Simulation summary

[hybrid DFT (HSE06)] B₅PAs₃Sb [R3m]: calculated band-gap energy = 1.13 eV
[hybrid DFT (HSE06)] TaRu₅Si₄ [P4/mmm], under biaxial strain of +1.5% in the (110) plane: calculated band-gap energy = 0.00 eV
[r2SCAN+SOC] La2Ga3Ge [Pmm2]: calculated band-gap energy = 0.00 eV
[hybrid DFT (HSE06)] NaCaIrH6 [F-43m]: calculated band-gap energy = 4.81 eV
[evGW0@PBEsol] RbPdO₆Br [P312]: calculated band-gap energy = 3.41 eV
[DFT (PBEsol)] MnCo₂Ga₃ [P4/mmm], -3.6% (110) biaxial strain, out-of-plane dimension fixed: calculated band-gap energy = 0.00 eV
[hybrid DFT (HSE06)] moganite (SiO₂), under biaxial strain of +3% in the (100) plane (remark: doubtful): calculated band-gap energy = 7.42 eV; vs observed: unstrained SiO2 (phase not stated): band gap 9.0 eV (indirect)
[evGW0@r2SCAN] Bi₂WO₆ [Aea2], -1.5% uniaxial strain parallel to [010]: calculated band-gap energy = 3.69 eV